Simulation summary

| formula | system | functional | remark | adsorption energy of the intact molecule, negative when bound [eV] |
|---|---|---|---|---|
| hydroxylated monoclinic HfO2(-111) surface with 2.3 terminal and 2.3 bridging OH groups per nm² | Mo(CO)6 adsorbed, 1.31 nm² periodic slab model | rev-vdW-DF2//r²SCAN+rVV10 | not checked against measurements | -0.64 |